| compound | space group | case | method | remark | highest zone-center phonon [cm-1] |
|---|---|---|---|---|---|
| Hf2ZrSSe5 | P3m1, No. 156 | +1.6% (0001) biaxial strain, out-of-plane dimension fixed | PBE+D3(BJ) | without LO-TO splitting | 302 |
| TaNb2C3 | R32 | +1.5% uniaxial strain along [0001] | GGA-PBEsol | without LO-TO splitting | 511 |
| ordered InP0.8Sb0.1As0.1 | Pm, No. 6 | - | GFN1-xTB (tight binding) | without LO-TO splitting | 349 |
| ordered Ga0.25Al0.75Sb0.5As0.5 | R3m, No. 160 | - | PET-OMAD-S (machine-learned potential) | without LO-TO splitting | 354 |